An isolated sheet of Sn5ZnO6 (space group Pmm2) (thickness of 2 layers) was studied in PBE0@PBE, where its calculated lowest direct bandgap equals 2.819 eV.

The (010) facet of hafnium silicate (space group Cmmm) (film thickness 9.8 Å) was studied in HSE06@PBE, where its calculated lowest direct bandgap equals 3.022 eV.

Ba3In2O6 (space group I4/mmm) was studied in rev-vdW-DF2, where its calculated lowest direct bandgap equals 1.463 eV.

Within HSEsol, the (10-10) facet of wurtzite indium nitride (film thickness 12.2 Å) is found to have a calculated lowest direct bandgap of 0.842 eV. Measurements on bulk InN (P63mc) find a band gap of 0.7 eV (300 K, direct).